Simulation summary

[RPA@PBEsol] Hf2FeIn (space group P4/mmm) (remark: doubtful: it includes the strain energy of another functional's geometry): formation enthalpy = -0.17 eV/atom
[rSCAN] Rh2CuGe (space group Fm-3m, No. 225): formation enthalpy = -0.40 eV/atom
[LAK] Ta4AlGa (space group Cmmm, No. 65): formation enthalpy = -0.16 eV/atom
[HSE06] Ca2Pb3O8 (space group C2/m, No. 12): formation enthalpy = -1.56 eV/atom
[r²SCAN] Hf2Cu2GeSiSb2 (space group P-4m2, No. 115): formation enthalpy = -0.33 eV/atom
[HSE06] GaAlPSb (space group P-4m2, No. 115) (remark: doubtful: it includes the strain energy of another functional's geometry): formation enthalpy = -0.36 eV/atom
[vdW-DF-cx] CaAgBi2 (space group P4/nmm): formation enthalpy = -0.44 eV/atom
[r²SCAN] Sr2CoAsO6 (space group I4/m) (remark: not the ground state): formation enthalpy = -2.19 eV/atom
[HSE06] MgSrCaFeO6 (space group F-43m, No. 216) (remark: doubtful: it includes the strain energy of another functional's geometry): formation enthalpy = -1.66 eV/atom
[PBEsol] DyAuPd4 (space group F-43m, No. 216): formation enthalpy = -0.54 eV/atom
[BEEF-vdW] NbW4S9Te (space group R3m) (remark: doubtful: it includes the strain energy of another functional's geometry): formation enthalpy = -0.76 eV/atom
[r²SCAN] VMnAl2 (space group P4/mmm) (remark: doubtful): formation enthalpy = -0.31 eV/atom